Relaxed structures from a DFT study of the reaction H2S → SH* + H* (dissociative adsorption) on bare GaAs(110)

They can include metastable forms and reference structures, such as a clean host or a free molecule. Learned potentials proposed many of the starting structures, and made any amorphous part.

A slab (As30Ga30H2S), relaxed in r2SCAN+rVV10 with the first 24 atoms held:
63
Lattice="11.9803 0 0 0 11.2952 0 0 0 22.5" pbc="T T F"
As 1.997 1.584 6
As 5.99 1.583 6
As 9.984 1.584 6
As 1.997 7.231 6
As 5.99 7.231 6
As 9.984 7.231 6
Ga 0 0.397 6.671
Ga 3.993 0.396 6.671
Ga 7.987 0.396 6.671
Ga 0 6.044 6.671
Ga 3.993 6.044 6.671
Ga 7.987 6.044 6.671
Ga 1.996 2.787 8.159
Ga 5.99 2.787 8.159
Ga 9.984 2.787 8.159
As 0 4.211 8.239
As 3.993 4.21 8.239
As 7.987 4.21 8.239
Ga 1.997 8.434 8.158
Ga 5.99 8.434 8.159
Ga 9.984 8.434 8.158
As 0 9.858 8.238
As 3.993 9.858 8.238
As 7.987 9.858 8.238
Ga 7.988 0 10.229
As 1.997 1.426 10.227
As 5.99 1.426 10.225
As 9.986 1.433 10.23
Ga 0.001 5.645 10.235
Ga 3.993 5.648 10.234
Ga 7.987 5.647 10.233
As 1.996 7.08 10.232
As 5.991 7.081 10.235
As 9.985 7.081 10.231
Ga 0 11.293 10.231
Ga 3.993 11.287 10.234
As 0.005 4.214 12.235
As 3.99 4.228 12.216
As 7.985 4.211 12.231
As 3.993 9.837 12.221
As 0.009 9.858 12.222
As 7.981 9.857 12.22
Ga 2.01 2.794 12.284
Ga 5.975 2.8 12.275
Ga 9.988 2.796 12.295
Ga 1.995 8.414 12.318
Ga 5.992 8.417 12.318
Ga 9.985 8.443 12.299
Ga 3.98 0.376 13.775
Ga 8.021 0.39 13.787
Ga 11.978 0.398 13.784
Ga 0.005 6.055 13.804
Ga 7.985 6.054 13.794
Ga 3.987 5.888 13.993
As 2.002 1.583 14.448
As 5.992 1.553 14.42
As 9.992 1.599 14.467
As 1.999 7.233 14.462
As 5.986 7.223 14.458
As 9.982 7.24 14.456
H 4.856 3.428 15.602
S 3.957 4.363 16.052
H 4.916 5.074 16.679

A slab (As30Ga30H2S), relaxed in r2SCAN+rVV10 with the first 24 atoms held:
63
Lattice="11.9803 0 0 0 11.2952 0 0 0 22.5" pbc="T T F"
As 1.997 1.584 6
As 5.99 1.583 6
As 9.984 1.584 6
As 1.997 7.231 6
As 5.99 7.231 6
As 9.984 7.231 6
Ga 0 0.397 6.671
Ga 3.993 0.396 6.671
Ga 7.987 0.396 6.671
Ga 0 6.044 6.671
Ga 3.993 6.044 6.671
Ga 7.987 6.044 6.671
Ga 1.996 2.787 8.159
Ga 5.99 2.787 8.159
Ga 9.984 2.787 8.159
As 0 4.211 8.239
As 3.993 4.21 8.239
As 7.987 4.21 8.239
Ga 1.997 8.434 8.158
Ga 5.99 8.434 8.159
Ga 9.984 8.434 8.158
As 0 9.858 8.238
As 3.993 9.858 8.238
As 7.987 9.858 8.238
Ga 11.976 0 10.229
As 1.997 1.426 10.226
As 5.989 1.428 10.228
As 9.981 1.434 10.232
Ga 0 5.646 10.234
Ga 3.994 5.647 10.236
Ga 7.986 5.644 10.235
As 1.996 7.079 10.232
As 5.992 7.078 10.231
As 9.983 7.079 10.232
Ga 3.994 11.287 10.233
Ga 7.987 11.292 10.232
As 0.003 4.211 12.232
As 3.997 4.231 12.223
As 7.982 4.216 12.237
As 3.995 9.835 12.218
As 0.004 9.858 12.22
As 7.979 9.857 12.223
Ga 2.014 2.801 12.276
Ga 5.979 2.795 12.286
Ga 9.981 2.797 12.296
Ga 1.994 8.418 12.313
Ga 5.993 8.41 12.316
Ga 9.981 8.442 12.299
Ga 4.011 0.371 13.772
Ga 7.993 0.393 13.789
Ga 11.947 0.389 13.787
Ga 0 6.057 13.791
Ga 7.981 6.056 13.806
Ga 3.994 5.892 14.001
As 2 1.549 14.419
As 5.989 1.579 14.448
As 9.977 1.599 14.469
As 1.995 7.232 14.456
As 5.987 7.233 14.465
As 9.984 7.24 14.458
H 3.173 3.399 15.595
S 4.023 4.369 16.067
H 3.023 5.047 16.665

A slab (As30Ga30H2S), relaxed in r2SCAN+rVV10 with the first 24 atoms held:
63
Lattice="11.9803 0 0 0 11.2952 0 0 0 22.5" pbc="T T F"
As 1.997 1.584 6
As 5.99 1.583 6.001
As 9.984 1.584 6
As 1.997 7.231 6
As 5.99 7.231 6
As 9.984 7.231 6
Ga 0 0.397 6.671
Ga 3.993 0.396 6.671
Ga 7.987 0.396 6.671
Ga 0 6.044 6.671
Ga 3.993 6.044 6.671
Ga 7.987 6.044 6.671
Ga 1.996 2.787 8.159
Ga 5.99 2.787 8.159
Ga 9.984 2.787 8.159
As 0 4.211 8.239
As 3.993 4.21 8.238
As 7.987 4.21 8.238
Ga 1.997 8.434 8.158
Ga 5.99 8.434 8.159
Ga 9.984 8.434 8.158
As 0 9.858 8.238
As 3.994 9.858 8.238
As 7.987 9.858 8.238
As 1.997 1.426 10.226
As 5.99 1.426 10.227
As 9.984 1.434 10.233
Ga 0.002 5.645 10.236
Ga 3.993 5.648 10.233
Ga 7.986 5.645 10.235
As 1.996 7.08 10.232
As 5.991 7.08 10.232
As 9.984 7.079 10.231
Ga 3.994 11.286 10.234
Ga 7.989 11.293 10.23
Ga 11.978 11.293 10.231
As 0.005 4.216 12.237
As 3.993 4.238 12.22
As 7.983 4.215 12.237
As 3.994 9.835 12.221
As 0.007 9.853 12.219
As 7.98 9.853 12.219
Ga 2.014 2.803 12.276
Ga 5.973 2.803 12.276
Ga 9.984 2.799 12.296
Ga 1.996 8.408 12.322
Ga 5.991 8.408 12.322
Ga 9.983 8.439 12.299
Ga 3.994 0.372 13.775
Ga 8.014 0.385 13.784
Ga 11.953 0.386 13.784
Ga 0.005 6.059 13.804
Ga 7.981 6.059 13.803
Ga 3.993 5.888 14.016
As 1.992 1.558 14.424
As 5.995 1.558 14.424
As 9.984 1.599 14.468
As 1.998 7.233 14.471
As 5.989 7.232 14.47
As 9.983 7.242 14.458
H 3.019 3.537 15.635
H 4.967 3.538 15.636
S 3.992 4.407 16.05

A slab (As30Ga30H2S), relaxed in r2SCAN+rVV10 with the first 24 atoms held:
63
Lattice="11.9803 0 0 0 11.2952 0 0 0 22.5" pbc="T T F"
As 1.997 1.584 6
As 5.99 1.583 6
As 9.984 1.584 6
As 1.997 7.231 6
As 5.99 7.231 6
As 9.984 7.231 6
Ga 0 0.397 6.671
Ga 3.993 0.396 6.671
Ga 7.987 0.396 6.671
Ga 0 6.044 6.671
Ga 3.993 6.044 6.671
Ga 7.987 6.044 6.671
Ga 1.996 2.787 8.159
Ga 5.99 2.787 8.159
Ga 9.984 2.787 8.159
As 0 4.211 8.239
As 3.993 4.21 8.239
As 7.987 4.21 8.239
Ga 1.997 8.434 8.158
Ga 5.99 8.434 8.159
Ga 9.984 8.434 8.158
As 0 9.858 8.238
As 3.993 9.858 8.238
As 7.987 9.858 8.238
Ga 4.001 0.005 10.233
Ga 11.976 0.011 10.228
As 1.999 1.44 10.239
As 5.997 1.437 10.234
As 9.972 1.431 10.225
Ga 7.979 5.636 10.242
Ga 11.974 5.646 10.227
As 2.004 7.059 10.202
As 5.988 7.074 10.227
As 9.979 7.07 10.229
Ga 7.983 11.284 10.234
Ga 4.008 5.627 10.256
As 11.974 4.179 12.203
Ga 2.005 8.501 12.18
As 7.976 9.835 12.217
As 4.019 9.869 12.235
As 11.969 9.867 12.221
Ga 2.04 2.795 12.319
Ga 5.967 2.788 12.311
Ga 9.96 2.778 12.295
As 7.974 4.22 12.25
As 4.005 4.251 12.266
Ga 5.984 8.39 12.316
Ga 9.98 8.433 12.288
Ga 0.006 0.415 13.781
Ga 4.008 0.417 13.807
Ga 7.985 0.379 13.772
Ga 11.813 5.97 13.781
Ga 7.958 6.056 13.83
As 2.033 6.952 14.088
Ga 4.204 5.639 14.286
As 1.998 1.586 14.475
As 6.015 1.582 14.473
As 9.978 1.575 14.45
As 6 7.268 14.49
As 9.952 7.264 14.489
H 1.855 7.888 15.261
S 3.956 4.394 16.137
H 4.917 5.068 16.795

A slab (As30Ga30H2S), relaxed in r2SCAN+rVV10 with the first 24 atoms held:
63
Lattice="11.9803 0 0 0 11.2952 0 0 0 22.5" pbc="T T F"
As 1.997 1.584 6
As 5.99 1.583 6
As 9.984 1.584 6
As 1.997 7.231 6
As 5.99 7.231 6
As 9.984 7.231 6
Ga 0 0.397 6.671
Ga 3.993 0.396 6.671
Ga 7.987 0.396 6.671
Ga 0 6.044 6.671
Ga 3.993 6.044 6.671
Ga 7.987 6.044 6.671
Ga 1.996 2.787 8.159
Ga 5.99 2.787 8.159
Ga 9.984 2.787 8.159
As 0 4.211 8.239
As 3.993 4.21 8.239
As 7.987 4.21 8.239
Ga 1.997 8.434 8.158
Ga 5.99 8.434 8.159
Ga 9.984 8.434 8.158
As 0 9.858 8.238
As 3.993 9.858 8.238
As 7.987 9.858 8.238
Ga -0.001 0.011 10.229
Ga 3.998 0.008 10.231
As 2 1.445 10.245
As 5.997 1.436 10.231
As 9.975 1.432 10.226
Ga 7.979 5.635 10.242
Ga 11.972 5.643 10.23
As 2.004 7.054 10.202
As 5.989 7.074 10.225
As 9.977 7.069 10.229
Ga 7.986 11.288 10.232
Ga 4.012 5.625 10.258
As 11.977 4.179 12.209
Ga 2.009 8.499 12.176
As 7.974 9.841 12.215
As 4.022 9.863 12.226
As 11.967 9.858 12.216
Ga 2.045 2.796 12.334
Ga 5.964 2.796 12.3
Ga 9.961 2.779 12.298
As 7.975 4.222 12.254
As 4.005 4.261 12.275
Ga 5.99 8.385 12.315
Ga 9.976 8.432 12.287
Ga 0.007 0.401 13.777
Ga 3.984 0.403 13.798
Ga 7.996 0.378 13.777
Ga 11.81 5.969 13.789
Ga 7.952 6.064 13.832
As 2.026 6.967 14.103
Ga 4.183 5.658 14.302
As 6.002 1.561 14.446
As 1.988 1.579 14.486
As 9.983 1.574 14.453
As 5.999 7.277 14.489
As 9.949 7.268 14.489
H 1.84 7.92 15.26
H 4.849 3.632 15.947
S 3.843 4.498 16.189

A slab (As30Ga30H2S), relaxed in r2SCAN+rVV10 with the first 24 atoms held:
63
Lattice="11.9803 0 0 0 11.2952 0 0 0 22.5" pbc="T T F"
As 1.997 1.584 6
As 5.99 1.583 6.001
As 9.984 1.584 6
As 1.997 7.231 6
As 5.99 7.231 6
As 9.984 7.231 6
Ga 0 0.397 6.671
Ga 3.993 0.396 6.671
Ga 7.987 0.396 6.671
Ga 0 6.044 6.671
Ga 3.993 6.044 6.671
Ga 7.987 6.044 6.671
Ga 1.996 2.787 8.159
Ga 5.99 2.787 8.159
Ga 9.984 2.787 8.159
As 0 4.211 8.239
As 3.993 4.21 8.238
As 7.987 4.21 8.238
Ga 1.997 8.434 8.158
Ga 5.99 8.434 8.159
Ga 9.984 8.434 8.158
As 0 9.858 8.238
As 3.994 9.858 8.238
As 7.987 9.858 8.238
Ga 4.001 0.007 10.23
Ga 11.977 0.012 10.227
As 2 1.441 10.239
As 5.998 1.438 10.234
As 9.973 1.432 10.226
Ga 7.979 5.634 10.243
Ga 11.973 5.644 10.229
As 2.004 7.056 10.202
As 5.989 7.072 10.225
As 9.978 7.069 10.229
Ga 7.984 11.286 10.232
Ga 4.009 5.625 10.259
As 11.974 4.179 12.206
Ga 2.005 8.494 12.182
As 7.976 9.838 12.213
As 4.019 9.861 12.224
As 11.969 9.863 12.217
Ga 2.044 2.799 12.317
Ga 5.968 2.787 12.313
Ga 9.959 2.779 12.297
As 7.973 4.222 12.256
As 4.01 4.255 12.276
Ga 5.988 8.388 12.311
Ga 9.978 8.432 12.287
Ga 4.014 0.4 13.796
Ga 7.979 0.376 13.776
Ga 11.967 0.404 13.78
Ga 11.815 5.975 13.781
Ga 7.957 6.062 13.835
As 2.037 6.951 14.097
Ga 4.219 5.651 14.295
As 1.995 1.558 14.455
As 6.007 1.577 14.474
As 9.972 1.576 14.454
As 6.008 7.289 14.488
As 9.954 7.267 14.489
H 1.854 7.893 15.263
H 3.171 3.653 15.802
S 4.116 4.521 16.218
